As at an interstitial site in beta-Si3N4 (charge +2, 1 unpaired electron, no free-carrier scattering, 1e20 defects/cm³, averaged over directions) was studied in r2SCAN + T-matrix and Boltzmann transport (remark: this method missed its lab check on dopants that give free carriers; the defect's scattering is probably a little low; leaves out scattering by the defect's spin or reorientation; this method makes the pure crystal's conductivity far too high; rough, as an atom is too loosely held to be harmonic), where its excess thermal resistivity at 300 K equals 3.2 m K/kW.
N on O's site in amorphous In-Ga-Zn oxide (In:Ga:Zn = 2:1:1) (at an O site originally bonded to Ga at 1.83 Å, Ga at 1.88 Å, In at 2.12 Å) was studied in DD-PBE0 (remark: a learned potential made the glass; not checked against measurements, and a related check on crystals missed; a single hole may be bound too weakly; one site in one model), where its donor level (1+/0) below Ec equals 0.92 eV, its acceptor level (0/1-) below Ec equals 1.13 eV, its donor level (1+/0) above Ev equals 2.23 eV and its acceptor level (0/1-) above Ev equals 2.03 eV.
An O atom (neighbours Zn at 1.93 Å (which has 2 O), Zn at 2.05 Å (4 O), In at 2.14 Å (5 O), In at 2.15 Å (5 O); 3.14 Å from the defect) at an O vacancy (charge 0; the missing O was bonded to 1 In and 3 Zn; nearest metals Zn at 1.5 Å, Zn at 1.7 Å, Zn at 1.8 Å, In at 2.3 Å and Zn at 3.3 Å) in a-In–Ga–Zn–O with cation ratio In:Ga:Zn = 1:1:4 (1 eV broadening, energy scale calibrated to ZnO's measured peak) was studied in LAK with a full core hole on r2SCAN geometries (remark: not checked against measurements; a learned potential made the glass), where its absolute height of the 1st of 3 peaks in the oxygen K-edge absorption spectrum equals 0.77 Mb, its σ_abs at O K-edge peak 2 of 3 equals 0.84 Mb and its σ_peak (O K-edge XAS, peak 3 of 3) equals 0.43 Mb.
Within r2SCAN, boron trapped by the titanium vacancy in TiAl (P4/mmm) (remark: not checked against measurements; run without spin, though r2SCAN would give the crystal moments; it has a very soft mode at the vacancy, so its vibrations are rough) is found to have a log₁₀ cv for 50% B trapping at 100 °C (cv in vacancies per host atom) of -5.4, a log₁₀ cv for 50% B trapping at 400 °C (cv in vacancies per host atom) of -3.8 and a log₁₀ cv for 50% B trapping at 800 °C (cv in vacancies per host atom) of -3.1.
Within r2SCAN-D4/SMD//B3LYP-D4, the aqueous cleavage of the Si-N bond of Si(NHSiH3)2(OH)-NHSiH3 (a cluster model of silicon nitride) by water (helped by NH4⁺) (3 further explicit waters, etchant at 1 mol/L, associative path) (remark: this method missed its lab check) is found to have a relative Gibbs energy of the pre-reactive complex (25 °C, separated reactants as zero) of 18.5 kJ/mol, a Gibbs free energy of the first transition state (Si-O bond formation and H transfer) relative to the separated reactants at 25 °C of 86.4 kJ/mol, a ΔG for forming the first intermediate, an adduct, from the separate reactants at 25 °C of 33.4 kJ/mol, a relative free energy at 25 °C of the adduct formed as the second intermediate, with the sum of the isolated reactants set to zero of 30.5 kJ/mol and a G(product complex) − G(separated reactants) at 25 °C of -15.8 kJ/mol.
An In atom (neighbours O at 2.05, 2.09, 2.13 and 2.26 Å; nearest metal Ga at 3.19 Å; 2.76 Å from the defect) at an O vacancy (charge +2; the missing O was bonded to 1 In and 2 Ga; nearest metals Ga at 2.4 Å, Zn at 2.7 Å, Ga at 2.7 Å, In at 2.8 Å and Zn at 2.8 Å) in amorphous InGaZnO4 (cooled at 3 K/ps) was studied in r2SCAN (remark: not checked against measurements; a learned potential made the glass; without the cell's charged background, about 0.2 eV higher per unit of positive charge; with the core hole its sign may differ), where its initial-state In 1s core-level binding energy shift relative to the In average in the defect-free film equals 1.12 eV and its initial-state In 1s core-level binding energy shift relative to the same atom in the defect-free structure equals 0.45 eV.
Hf(NH)I2 adsorbed on Hf/N-terminated HfN(100) was studied in rev-vdW-DF2 (remark: the program warned about an electronic state), where its N–H bond length in the adsorbate equals 1.02 angstrom.
Within r2SCAN+rVV10, the reaction Hf(OtBu)4 → C16H35HfO4* + H* (by C-H scission; Hf(OtBu)4 = tetrakis(tert-butoxo)hafnium) at a full inhibitor layer of butanethiol (bound by BuSH → C4H9S* + ½ H2; 6.1 per nm²), less one molecule per cell, on bare Cu(111) (1.48 nm² cell) (remark: a surface atom is drawn up, over an unknown barrier; an unconfirmed saddle) is found to have a length of the reacting C–H bond in the transition-state structure of 1.69 angstrom, a length of the reacting H–Cu bond in the transition-state structure of 1.51 angstrom and a length of the reacting C–Cu bond in the transition-state structure of 2.15 angstrom.
The reaction O-H* + Ru(tmm)(CO)3 → O-Ru(CO)3(tmm·H)* (Ru(tmm)(CO)3 = tricarbonyl(trimethylenemethane)ruthenium) at a full inhibitor layer of acetylacetone (enol) (bound by Hacac + OH* → C5H7O2* + H2O; 2.8 per nm²) on Cu2O(100) with 5.6×10¹⁴ cm⁻² bridging OH (copper native oxide model) (1.43 nm² cell, gas at 10 Pa) was studied in transition-state theory on HSE06-D3(BJ)//r2SCAN+rVV10 (remark: not checked against measurements; a higher saddle may lie on the way; from a constrained structure, not a true saddle; the product can fall back, so it assumes a further step that takes 1 s; the true top may be higher; with estimated vibrations), where its log10 of the net rate per site in s⁻¹ at 150 °C, ignoring competing reactions equals -40.6, its log10 of the net rate per site in s⁻¹ at 250 °C, ignoring competing reactions equals -35.5 and its log10 of the net rate per site in s⁻¹ at 350 °C, ignoring competing reactions equals -32.0.
Within r2SCAN+rVV10, orthorhombic Pbca (antipolar) Hf0.5Zr0.5O2 doped with Sc at a 6.25% cation-site fraction and O-deficient through 1.56% compensating and 3.12% uncompensated O-site vacancies (stress-free, one quasi-random Hf15Zr15Sc2O61 cell) is found to have an average QTAIM atomic charge of Sc of 2.08 e, an average QTAIM atomic charge of Hf of 2.67 e, an average QTAIM atomic charge of Zr of 2.58 e and an average QTAIM atomic charge of O of -1.36 e.
The γ-line for a rigid shift of 1/6[11-2] on the (111) plane of BN (F-43m) (in the glide set, under 3% tensile strain along the plane's normal, counting the work against that constant stress) was studied in PBEsol on r2SCAN geometries (remark: not checked against measurements), where its unstable stacking fault energy γ_usf with relaxation only normal to the slip plane equals 3411 mJ/m² and its generalized stacking fault energy (GSFE) at the end of the slip path, relaxed only normal to the fault plane equals 81.3 mJ/m².
Ti at an interstitial site in wurtzite GaN (charge +2, spin 1, about C3v symmetry, nucleus: N with 4 Ga at 1.91 to 1.95 Å, 4.14 Å from the atom with the most spin, mean of 3 alike) was studied in r2SCAN on HSE06 geometries (remark: in a test radical the isotropic part was over 25% off the all-electron value), where its a_iso(¹⁴N) equals 1.82 MHz and its dipolar hyperfine coupling T of ¹⁴N (A∥ = A_iso + 2T) equals 0.14 MHz.
the gas-phase DEA reaction TiCl4(CO) + e⁻ → TiCl3(CO) + Cl⁻ was studied in PBE0-D3(BJ)//ωB97X-D3(BJ) (remark: not checked against measurements), where its thermochemical threshold at 0 K equals -0.27 eV.
Within PBEsol, As in place of Si at the coincidence phase boundary where Si-terminated CoSi2(111) meets Si-terminated 3C-SiC(111) (one solute atom per 1.10 nm², matched at 9:13 surface cells, rotated by 13.9°, SiC strained by 1.5% and 1.5%) (remark: not checked against measurements; an idealized interface, with no sites tried inside the SiC) is found to have a min E_seg vs. substitutional solute in bulk CoSi2 (E_seg < 0: segregation favored) of -0.68 eV.
Within HISS, •Si≡(Ge,O,Si) dangling bond near the interface of the HfO2/SiO2/Si0.75Ge0.25(001) stack with the Si0.75Ge0.25 strained to Si (0.6 Å into the Si0.75Ge0.25 from interface 1, the upper (001) face of Si0.75Ge0.25 against SiO2, total charge 0, reaction: among the atoms of Si-Cl + H2O, a step that breaks Si-Cl and O-H and forms Si-O, Hf-Cl and O-H) (remark: one path at one site in one model; a more direct path may be much lower; not checked against measurements) is found to have an E(TS) w.r.t. isolated passivated site (q = 0) + gas-phase H2O of 2.24 eV.
Within r2SCAN-D4//ωB97X-D3(BJ), gaseous Cr(CO)3 (name: tricarbonylchromium) (remark: not checked against measurements; a ground state's spin is unsure) is found to have a vertical electron affinity of 1.42 eV, an adiabatic electron affinity (EA_a) of 1.62 eV and a vertical detachment energy (VDE) of the anion of 1.65 eV.
A freestanding 0.87-nm-diameter nanowire oriented along the [110] direction of CoSi2 (Fm-3m) (18 atoms per repeat, as Co6Si12) was studied in r2SCAN, where its proportion of bulk bonds up to 2.76 Å long missing from the unrelaxed as-cut structure equals 26 % and its share of atoms with fewer nearest neighbours than in the bulk (ideal cut) equals 78 %.
MoCl5 adsorbed on a full inhibitor layer of ethanol (bound by EtOH + OH* → C2H5O* + H2O; 3.4 per nm²) on model native oxide of Mo: a-MoO3, 4.1 OH nm⁻² (1.46 nm² cell) was studied in transition-state theory on HSE06-D3(BJ)//r2SCAN+rVV10 (remark: not checked against measurements; one patch of a glass that a learned potential made; with estimated vibrations), where its Arrhenius activation energy for molecular desorption (400 °C) equals 1.16 eV, its base-10 logarithm of the rate constant for desorption of the intact molecule in s⁻¹ at 250 °C equals 6.2, its base-10 logarithm of the rate constant for desorption of the intact molecule in s⁻¹ at 400 °C equals 8.7 and its base-10 logarithm of the rate constant for desorption of the intact molecule in s⁻¹ at 550 °C equals 10.3.
the reaction CH3N(CH2)CH2CH2N(CH3)CH3* → CH3N(CH3)CH2CH2NCH3* + CH2* on Ni/Si-terminated NiSi(111) was studied in optB88-vdW//rev-vdW-DF2 (remark: the same calculation in rev-vdW-DF2 missed its lab check), where its barrier height from the adsorbed reactant to the transition state equals 0.76 eV.
Within optB88-vdW//rev-vdW-DF2, CH3CH2CH2C on Co/Si-terminated CoSi(100) (remark: the same calculation in rev-vdW-DF2 missed its lab check) is found to have a ΔEf [CH4(g)/H2(g) reference] of 2.76 eV.
full-Heusler ScPd2Sn (r2SCAN structure) was studied in r2SCAN + SOC + Boltzmann transport with a constant relaxation time (remark: the same calculation in r2SCAN missed its lab check on Hall coefficients for a constant mean free path), where its normal Hall coefficient at 295 K (low field, negative for n-type conduction) equals 3.52 ×10⁻¹⁰ m³/C.
Within PBEsol on HSE06 geometries, a Si interstitial in 4H-SiC (P6_3mc) (4H polytype, charge -1, spin 1/2, about C1 symmetry, nucleus: Si with 2 C at 1.84 to 1.87 Å and 4 Si at 2.04 to 2.55 Å, part of the defect, 2.04 Å from the atom with the most spin) (remark: this charge is never the stable one; rough, as it's sensitive to the k-mesh; the isotropic part lacks core polarization) is found to have an isotropic hyperfine constant a(²⁹Si) of 1.22 MHz and an A_dip(²⁹Si) (A∥ = A_iso + 2A_dip) of -6.84 MHz.
NiAsSe (P2_13) (r2SCAN structure) was studied in r2SCAN + Boltzmann transport with a constant mean free path (remark: not checked against measurements), where its [ρ(B) − ρ(0)]/ρ(0) (orbital, B ⊥ J, mean of three axes, Bλ = 100 T nm) equals 1.1 %, its [ρ(B) − ρ(0)]/ρ(0) (orbital, B ⊥ J, mean of three axes, Bλ = 1000 T nm) equals 40 %, its longitudinal orbital MR (three-axis average, field × mean free path = 100 T nm) equals 0.60 % and its longitudinal orbital MR (three-axis average, field × mean free path = 1000 T nm) equals 23 %.
Within LDA, rutile-phase TiO2 containing 2 Al in place of Ti and 1 vacant O site per 8 formula units (lowest arrangement found, (001) film at +2% biaxial strain, space group Cm) (remark: not checked against measurements) is found to have a strain energy relative to the unstrained cell of 23.2 meV per formula unit and an average biaxial stress (+ tensile, − compressive) of 5.9 GPa.
Within ωB97M-V without VV10//ωB97X-D3(BJ), gaseous Al(allyl) (name: (allyl)aluminium) is found to have a permanent dipole moment of 0.76 D.
Within HSE06 (partly with r2SCAN force constants) + T-matrix, a substitutional Ge impurity at the Al site in α-Al2O3 (R-3c) (charge -1) (remark: not checked against measurements; the defect's scattering is probably a little low; a weak resonance can come from the cell's size) is found to have a resonance frequency for phonon scattering of 4.0 THz.
polar orthorhombic (Pca21) Hf0.5Zr0.5O2 with Dy on 18.8% of the cation sites and compensating vacancies on 4.69% of the O sites (stress-free, one quasi-random Hf13Zr13Dy6O61 cell) was studied in LDA (remark: not checked against measurements; the polar phase is strongly distorted; a more distorted form of the stress-free polar phase is lower), where its mean electronic dielectric constant equals 5.10.
Within PBEsol on HSE06 geometries, a substitutional Ti impurity at the Hf site paired with H at an interstitial site in monoclinic HfO2 (P2_1/c) (charge 0, spin 1/2, about C1 symmetry, nucleus: Ti with 7 O at 2.08 to 2.20 Å and 1 H at 2.20 Å, part of the defect and with the most spin) is found to have an integrated spin magnetization in the atom's Voronoi volume of 0.822 electrons.
Within scalar-relativistic LDA, an isolated Al⁰–Rh⁰ atom pair (lowest electronic state found, relative to the separate atoms) (remark: not checked against measurements) is found to have an interaction potential at an internuclear distance of 0.5 Å of 1104.0 eV, an interaction potential at an internuclear distance of 0.6 Å of 625.5 eV, an interaction potential at an internuclear distance of 0.7 Å of 376.9 eV, an interaction potential at an internuclear distance of 0.8 Å of 235.1 eV, an interaction potential at an internuclear distance of 0.9 Å of 147.6 eV and an interaction potential at an internuclear distance of 1 Å of 91.34 eV.
Be-doped rock-salt MgO (4 Be replacing Mg in 16 formula units) (one quasi-random cell, (001) film at 0% biaxial strain, space group P1) was studied in HSE06 on r2SCAN+rVV10 geometries (remark: not checked against measurements), where its theoretical bandgap energy equals 6.49 eV.
an isolated Br⁰–Tc⁰ atom pair (lowest electronic state found, relative to the separate atoms) was studied in scalar-relativistic CCSD(T) (remark: not checked against measurements; less sure, as one determinant describes the pair poorly), where its interaction potential at an internuclear distance of 2.2 Å equals -2.544 eV.
An O atom (bonded to 2 In and 1 Zn; to 2 In, 1 Ga and 1 Zn without the defect; 2.02 Å from the defect) at an O vacancy (charge +2; the missing O was bonded to 3 In and 1 Zn; nearest metals Zn at 1.9 Å, In at 2.3 Å, In at 2.4 Å, In at 2.6 Å and In at 3.4 Å) in a-In–Ga–Zn–O with cation ratio In:Ga:Zn = 3:1:2 was studied in r2SCAN (remark: such values missed their lab check; a learned potential made the glass; includes a lasting rearrangement of the glass; the sign means little, as η is near 1), where its ¹⁷O quadrupolar coupling constant C_Q equals -3.82 MHz and its quadrupolar asymmetry equals 0.99.